Within DFT (PBEsol), a slab cut parallel to the (11-20) plane of MoP (t ≈ 10 Å, outermost P atoms replaced with Sb) is found to have a work function of 4.67 eV.